First-principles data

Q: What does VASP (PBEsol, Makov-Payne) give for fourfold vacancy beside Sr in polar HfO2 at Δμ(O) = −4.5 eV (remark: Fermi level 2 eV below the conduction edge)?
A: The E_form is 2.46 eV.